First-principles data

* Si32P4O74 model of phosphosilicate glass with one phosphorus atom per eight silicon atoms, reaction Si-O + CH3OH → Si-OCH3 + H-O of one molecule with one Si-O bond, at one 1.63 Å bond picked for a low transition state, with the attacked Si bonded to 4 O, and the leaving O to 1 P and 1 Si at an angle of 155° to the bond: r2SCAN+rVV10 (remark: this method missed its lab check on reaction energies; the glass is a bond-switching model) free energy change of the reaction at 25 °C with every gaseous species at 1 bar 0.20 eV, free energy change of the reaction at 400 °C with every gaseous species at 1 bar 0.93 eV, free energy change of the reaction at 900 °C with every gaseous species at 1 bar 1.85 eV
* MgSiO3 in the amorphous state, reaction Si-O + HBr → Si-Br + H-O of one molecule with one Si-O bond, at one 1.62 Å bond picked as typical, with the attacked Si bonded to 4 O, and the leaving O to 1 Si and 2 Mg at angles of 100° and 141° to the bond: r2SCAN+rVV10 (remark: this method missed its lab check on reaction energies; a learned potential made the glass; other bonds change too; the search is unsure in glasses with a metal; the molecule falls apart with no barrier; the attacked bond doesn't fully break; includes a lasting rearrangement of the glass) free energy change of the reaction at 25 °C with every gaseous species at 1 bar 2.06 eV, free energy change of the reaction at 400 °C with every gaseous species at 1 bar 2.65 eV, free energy change of the reaction at 900 °C with every gaseous species at 1 bar 3.41 eV
* Hf2Si2O5N2 in the amorphous state, reaction Hf-O + HBr → Hf-Br + H-O of one molecule with one Hf-O bond, at one 2.27 Å bond picked as typical, with the attacked Hf bonded to 5 O and 2 N, and the leaving O to 3 Hf at angles of 101° and 106° to the bond: r2SCAN+rVV10 (remark: this method missed its lab check on reaction energies; a learned potential made the glass; other bonds change too; the search is unsure in glasses with a metal; the molecule falls apart with no barrier; the attacked bond doesn't fully break) free energy change of the reaction at 25 °C with every gaseous species at 1 bar 2.68 eV, free energy change of the reaction at 400 °C with every gaseous species at 1 bar 3.30 eV, free energy change of the reaction at 900 °C with every gaseous species at 1 bar 4.11 eV
* a-C:H network whose H atomic fraction is 36% (represented by C96H54), reaction C-C + HBr → C-Br + H-C of one molecule with one C-C bond, at one 1.58 Å bond picked as typical, with the attacked C bonded to 2 H and 2 C, and the leaving C to 1 H and 3 C at angles of 101°, 106° and 113° to the bond: r2SCAN+rVV10 (remark: this method missed its lab check on reaction energies; the glass is a bond-switching model) free energy change of the reaction at 25 °C with every gaseous species at 1 bar 0.51 eV, free energy change of the reaction at 400 °C with every gaseous species at 1 bar 1.11 eV, free energy change of the reaction at 900 °C with every gaseous species at 1 bar 1.89 eV
* amorphous Ta2O5, reaction Ta-O + HBr → Ta-Br + H-O of one molecule with one Ta-O bond, at one 1.9 Å bond picked as typical, with the attacked Ta bonded to 6 O, and the leaving O to 3 Ta at angles of 125° and 140° to the bond: r2SCAN+rVV10 (remark: this method missed its lab check on reaction energies; a learned potential made the glass; other bonds change too; the search is unsure in glasses with a metal; the molecule splits at another bond first; the attacked bond doesn't fully break) free energy change of the reaction at 25 °C with every gaseous species at 1 bar 2.88 eV, free energy change of the reaction at 400 °C with every gaseous species at 1 bar 3.51 eV, free energy change of the reaction at 900 °C with every gaseous species at 1 bar 4.32 eV
* amorphous LaAlO3, reaction La-O + HBr → La-Br + H-O of one molecule with one La-O bond, at one 2.45 Å bond picked for a low transition state, with the attacked La bonded to 7 O, and the leaving O to 1 Al and 2 La at angles of 96° and 122° to the bond: r2SCAN+rVV10 (remark: this method missed its lab check on reaction energies; a learned potential made the glass; other bonds change too; the search is unsure in glasses with a metal; the molecule falls apart with no barrier; the attacked bond doesn't fully break; includes a lasting rearrangement of the glass) free energy change of the reaction at 25 °C with every gaseous species at 1 bar -0.38 eV, free energy change of the reaction at 400 °C with every gaseous species at 1 bar 0.22 eV, free energy change of the reaction at 900 °C with every gaseous species at 1 bar 0.99 eV
* Si2N2O in the amorphous state, reaction Si-N + CH3OH → Si-OCH3 + H-N of one molecule with one Si-N bond, at one 1.75 Å bond picked as typical, with the attacked Si bonded to 1 O and 3 N, and the leaving N to 3 Si at angles of 87° and 134° to the bond: r2SCAN+rVV10 (remark: this method missed its lab check on reaction energies; a learned potential made the glass; other bonds change too; the attacked bond doesn't fully break) free energy change of the reaction at 25 °C with every gaseous species at 1 bar 2.47 eV, free energy change of the reaction at 400 °C with every gaseous species at 1 bar 3.24 eV, free energy change of the reaction at 900 °C with every gaseous species at 1 bar 4.22 eV
* hydrogenated amorphous silicon, with 10% H (modelled as H12Si108), reaction Si-Si + H2S → Si-SH + H-Si of one molecule with one Si-Si bond, at one 2.39 Å bond picked for a low transition state, with the attacked Si bonded to 4 Si, and the leaving Si to 4 Si at angles of 94°, 120° and 124° to the bond: r2SCAN+rVV10 (remark: this method missed its lab check on reaction energies; a learned potential made the glass; some cells of the glass have a lower form) free energy change of the reaction at 25 °C with every gaseous species at 1 bar 0.53 eV, free energy change of the reaction at 400 °C with every gaseous species at 1 bar 1.13 eV, free energy change of the reaction at 900 °C with every gaseous species at 1 bar 1.87 eV
* amorphous Ga2O3, reaction Ga-O + H2 → Ga-H + H-O of one molecule with one Ga-O bond, at one 1.79 Å bond picked for a low transition state, with the attacked Ga bonded to 4 O, and the leaving O to 2 Ga at an angle of 103° to the bond: r2SCAN+rVV10 (remark: this method missed its lab check on reaction energies; a learned potential made the glass; other bonds change too; the search is unsure in glasses with a metal; reducing the cations instead may be far more favourable; includes a lasting rearrangement of the glass) free energy change of the reaction at 25 °C with every gaseous species at 1 bar 0.24 eV, free energy change of the reaction at 400 °C with every gaseous species at 1 bar 0.73 eV, free energy change of the reaction at 900 °C with every gaseous species at 1 bar 1.37 eV
* amorphous Si4O5N2, reaction Si-N + H2 → Si-H + H-N of one molecule with one Si-N bond, at one 1.8 Å bond picked for a low transition state, with the attacked Si bonded to 3 N and 1 O, and the leaving N to 3 Si at angles of 88° and 129° to the bond: r2SCAN+rVV10 (remark: this method missed its lab check on reaction energies; a learned potential made the glass) free energy change of the reaction at 25 °C with every gaseous species at 1 bar 0.53 eV, free energy change of the reaction at 400 °C with every gaseous species at 1 bar 1.03 eV, free energy change of the reaction at 900 °C with every gaseous species at 1 bar 1.71 eV
* silicon-rich amorphous SiN:H containing 13 at.% hydrogen (modeled as Si52N56H16), reaction Si-H + NH3 → Si-NH2 + H2 of one molecule with one Si-H bond, at one 1.48 Å bond picked as typical, with the attacked Si bonded to H at 1.48, N at 1.75, N at 1.77 and Si at 2.41 Å, and the leaving H to 1 Si: r2SCAN+rVV10 (remark: this method missed its lab check on reaction energies; the glass is a bond-switching model; other bonds change too) reaction Gibbs energy including by-product desorption to the gas phase at 25 °C and 1 bar of each gas -0.34 eV, reaction Gibbs energy including by-product desorption to the gas phase at 400 °C and 1 bar of each gas -0.18 eV, reaction Gibbs energy including by-product desorption to the gas phase at 900 °C and 1 bar of each gas 0.00 eV